formula & symmetry & theory & density of electronic states g(E) within roughly 0.4 eV on either side of the Fermi level [states/eV per atom] \\
\hline
KPb$_2$ & Fd$\bar{3}$m & SCAN & 0.373 \\